DFT results

[r2SCAN] La3Ni2S6 (space group I4/mmm), +1.2% biaxial strain in the (001) plane: density of states within about 0.4 eV of the Fermi energy = 0.465 states/eV per atom, strain energy per atom = 3.577 meV atom⁻¹, mean biaxial stress (tension positive) = 2.120 GPa
[PBEsol] Ta8Co3NiAl12 (space group R-3m), at 5 GPa: density of states within about 0.4 eV of the Fermi energy = 0.719 states/eV per atom
[HSE06] FeNi7B4 (space group Cmm2), +3% shear strain between [001] and [010]: density of states within about 0.4 eV of the Fermi energy = 0.239 states/eV per atom, spin polarization ratio near the Fermi energy = -11.54 %, largest local magnetic moment (spin contribution) = 3.028 Bohr magnetons
[PBEsol] Ru2Ni6Si3Ge (space group Pm), +0.5% biaxial strain in the (100) plane: density of states within about 0.4 eV of the Fermi energy = 0.612 states/eV per atom, strain energy per atom = 0.464 meV atom⁻¹, mean biaxial stress (tension positive) = 1.227 GPa
[r2SCAN+D3(BJ)-ATM] VSiC2 (space group P3m1), +1% uniaxial strain along [11-20]: density of states within about 0.4 eV of the Fermi energy = 0.360 states/eV per atom
[r2SCAN] NbWOs6 (space group P-3m1): density of states within about 0.4 eV of the Fermi energy = 0.881 states/eV per atom
[r2SCAN] pyrochlore Bi2Ir2O7, +1.6% uniaxial strain along [111], other dimensions held: density of states within about 0.4 eV of the Fermi energy = 0.342 states/eV per atom, strain energy per atom = 2.899 meV atom⁻¹, σ (uniaxial, tension positive) = 5.014 GPa
[r2SCAN] BaScRhO6 (space group P-31c), -1% biaxial strain in the (0001) plane (remark: doubtful: the average over energy may be far from the value at the Fermi level itself, and can even change the other way): density of states within about 0.4 eV of the Fermi energy = 0.591 states/eV per atom, spin polarization ratio near the Fermi energy = 30.11 %
[PBEsol] Hf3Mn3Ru4Ir2 (space group P4/mmm): density of states within about 0.4 eV of the Fermi energy = 0.596 states/eV per atom, spin polarization ratio near the Fermi energy = 52.41 %, modulus of rigidity (Hill average) = 96.21 GPa, E_VRH = 251.6 GPa, elastic constant C11 = 350.2 GPa, elastic constant C12 = 106.1 GPa
[SCAN] Mo3ReSe4Te4 (space group Pm), +1% uniaxial strain along [010]: density of states within about 0.4 eV of the Fermi energy = 0.287 states/eV per atom
[r2SCAN] ZrNb2Si2C5 (space group P3m1), P3m1 order with 30% unlike pairs: density of states within about 0.4 eV of the Fermi energy = 0.275 states/eV per atom, total energy minus that of the P3m1 configuration in which 20% of pairs are unlike = 19.80 meV atom⁻¹
[LDA] Ta3NbW2C3 (space group P3m1), P3m1 order with 12% unlike pairs: density of states within about 0.4 eV of the Fermi energy = 0.358 states/eV per atom